DFT results

AsBa2Cu2P (space group P-6m2) (biaxial ε∥ = -3%, (10-10) plane) was studied in DFT-r2SCAN, where its DOS near EF (about ±0.2 eV) equals 0.074 states/eV per atom and its ⟨σ∥⟩ (tension positive) equals -4.176 GPa.
RhFe7 (space group Fm-3m) (on the lattice of RhNi7) was studied in WC, where its computed band gap Eg equals 0.00 eV.
AsPtSbSr (space group P2_1/m) was studied in DFT-r2SCAN (remark: doubtful: it includes the strain energy of another functional's geometry), where its energy per atom referenced to the Amm2 atomic arrangement equals 1.525 meV/atom.
Within vdW-DF-cx, MoO5W (space group C2/c) (remark: doubtful: it includes the strain energy of another functional's geometry) is found to have a ΔEf of -2.08 eV/atom.
Within PET-OMat-S (machine-learned potential), Fe4V5W (space group P4/mmm) is found to have a ΔEf of -0.09 eV/atom.
Within vdW-DF-cx, CrN2Nb (space group Cm) is found to have a net magnetization of 0.00 μB per atom.
GaMn4Nb4Ni4Zn3 (space group P-43m) was studied in DFT-PBEsol (remark: without LO-TO splitting), where its top zone-centre optical mode equals 261 cm-1.
Within mBJ, Ga2Al3AsSb4 (space group Cm) is found to have a computed band gap Eg of 1.07 eV.
Within DFT (LDA), MgNa2SnTe4 (space group I-4) is found to have an effective mass of electrons of 0.59 mₑ.
KO6Rb (space group C2/m) was studied in DFT-r2SCAN, where its computed band gap Eg equals 0.00 eV.
double perovskite AlO6Sr2Ta (space group Fm-3m) (biaxial ε∥ = +0.5%, (110) plane) was studied in DFT-r2SCAN, where its mass density equals 6.674 g/cc, its mean NN distance equals 2.091 Å, its minimum first-shell distance around Al equals 1.915 Å, its longest Al bond length in the first coordination shell equals 1.926 Å and its εzz (z normal to the (110) plane) equals -0.294 %.
BrHSeTi (space group R3m) was studied in r²SCAN+D3(BJ), where its ΔEf equals -1.10 eV/atom.
GdLu4O12Y3 (space group Pm) was studied in DFT-r2SCAN, where its computed band gap Eg equals 4.33 eV.
Within optB86b-vdW, rock-salt NZr (space group Fm-3m) (+1.5% [001]/[110] shear strain) is found to have a DOS near EF (about ±0.2 eV) of 0.333 states/eV per atom, a mean Fermi speed of 10.10 10⁵ m/s, a strain energy Es of 0.875 meV/atom and a shear stress of 1.631 GPa.
Within DFT-r2SCAN, O8Sr6Ta (space group Fm-3m) (biaxial ε∥ = -2%, (001) plane) is found to have a volume per atom of 17.2 Å³ per atom.
Zn2GePbP4 (space group I-4) was studied in DFT-HSE06 (remark: doubtful), where its effective mass of electrons equals 0.33 mₑ.